DFT results

nitrogen substituting for oxygen in amorphous InGaZnO$_{4}$ with a low density of 4.75 g/cm³, at an O site originally bonded to Ga at 1.83 Å, Ga at 1.85 Å, Zn at 1.90 Å; HSE06 (remark: a learned potential made the glass; not checked against measurements, and a related check on crystals missed; one site in one model; includes a lasting rearrangement of the glass); ε(-1/+1) − E$_{v}$: 1.72 eV
alpha-Si3N4 (P31c), interstitial H; r2SCAN with HSE06 band edges (remark: a lower state may be missing; the host's gap may be too narrow); ε(-1/+1) − E$_{v}$: 3.74 eV; E$_{c}$ − ε(-1/+1): 2.39 eV
CuAu-I Ga$_{0.5}$Al$_{0.5}$As, C$_{\mathrm{Al}}$, an ordered alloy; G0W0 from r2SCAN + r2SCAN relaxation energies (remark: not converged with the cell's size; not checked against measurements); ε(0/+1) − E$_{v}$: 1.40 eV; ε(-1/0) − E$_{v}$: 1.58 eV
In3AlAs4 (P-43m), S on As's site, an ordered alloy; r2SCAN+rVV10 with HSE06 band edges + a hydrogenic model with r2SCAN's band mass (remark: spin-orbit coupling matters here, and is left out; this method missed its lab check); ε(0/+1) − E$_{v}$: 1.03 eV; E$_{c}$ − ε(0/+1): 0.01 eV
sinoite (disilicon dinitride oxide), Bi$_{\mathrm{Si}}$; r2SCAN with HSE06 band edges (remark: spin-orbit coupling matters here, and is left out; an unsure finite-size correction; the host's gap may be too narrow; this method missed its lab check); ε(-4/-1) − E$_{v}$: 5.75 eV; E$_{c}$ − ε(-4/-1): 0.86 eV
Al7BN8 (Cm), interstitial C, an ordered alloy; HSE06 (remark: a lower state may be missing; a charge may not be stable; the host's gap may be too narrow; this method missed its lab check); ε(-1/0) − E$_{v}$: 3.51 eV; E$_{c}$ − ε(-1/0): 1.54 eV; ε(-2/-1) − E$_{v}$: 3.73 eV; E$_{c}$ − ε(-2/-1): 1.33 eV
C interstitial impurity inside a free-standing trigonal-prismatic (2H) WS$_{2}$ monolayer; dielectric-dependent range-separated hybrid r2SCAN (remark: the same atoms are lower as another defect; such values missed their lab check); ε(0/+2) − E$_{v}$: 0.49 eV; E$_{c}$ − ε(0/+2): 2.44 eV; (+2/0) charge transition level relative to the vacuum level: -5.94 eV
a-SiO$_{2}$ with one OH per six Si and one extra Ru atom, mean over cells' lowest sites; r2SCAN (remark: not checked against measurements; the glass is a bond-switching model; inside a band); ε(+2/+3) − E$_{v}$: -0.44 eV
Ni interstitial inside the layer of free-standing monolayer 1T-PtSe$_{2}$; rev-vdW-DF2 (remark: the same atoms are lower as another defect; such values missed their lab check); ε(0/+1) − E$_{v}$: 0.08 eV; E$_{c}$ − ε(0/+1): 1.23 eV; (+1/0) charge transition level relative to the vacuum level: -5.78 eV
substitutional Re on the B site (Re_B) in freestanding monolayer h-BN; rev-vdW-DF2 (remark: such values missed their lab check); ε(0/+1) − E$_{v}$: 1.13 eV; (+1/0) charge transition level relative to the vacuum level: -4.84 eV; ε(-1/0) − E$_{v}$: 4.06 eV; (0/-1) charge transition level relative to the vacuum level: -1.92 eV
gallium(III) nitride, (O$_{\mathrm{N}}$ + H$_{\mathrm{i}}$) complex, in its lowest form at each charge; r2SCAN (remark: the pair may not be bound; not checked against measurements); ε(0/+2) − E$_{v}$: 1.49 eV; pressure coefficient of the energy separation from the VBM up to the (+2/0) level: -6 meV/GPa; shift per unit pressure of the (+2/0) trap depth measured from the conduction band edge, E$_{C}$ − E$_{T}$: 42 meV/GPa
free-standing 2H-WSe$_{2}$ monolayer with Cl replacing one Se atom and a neighbouring Se atom missing from the same plane; HSE06 (remark: such values missed their lab check); ε(0/+1) − E$_{v}$: 0.79 eV; E$_{c}$ − ε(0/+1): 1.29 eV; (+1/0) charge transition level relative to the vacuum level: -4.68 eV; ε(-1/0) − E$_{v}$: 1.76 eV; E$_{c}$ − ε(-1/0): 0.31 eV; (0/-1) charge transition level relative to the vacuum level: -3.71 eV